DFT results

r2SCAN gives V2W3Mo3 [Immm] an abs. cross section per particle volume (small sphere in water, 400–700 nm) of 11 μm²/μm³ and an abs. cross section per particle volume (small sphere in water, 700–1350 nm) of 3.9 μm²/μm³.
r2SCAN gives CaCu2Si2 [P4/nmm] a position of the reflectivity dip of 460 nm and a reflectance at the local minimum of the reflection spectrum of 38 %.
r2SCAN predicts that sodium yttrium cadmium fluoride (NaYCdF$_{6}$) [P3] has a DOS effective mass m$_{d}$* of the conduction band of 0.60 m0, a N$_{C}$ (300 K) of 1.2e+19 per cm³, an energy distance from the lowest conduction band to the next of 3.09 eV, a m$_{h}$* of 10 m0, a DOS effective mass m*$_{DOS}$ (holes) of 22 m0 and an effective valence band density of states (300 K) of 2.6e+21 per cm³.
r2SCAN+rVV10 gives mercury bismuth antimonide (HgBiSb) [C2/m] a reflectance at 450 nm of 85 %, a reflectance at 550 nm of 90 %, a reflectance at 633 nm of 91 % and a reflectance at 650 nm of 91 %.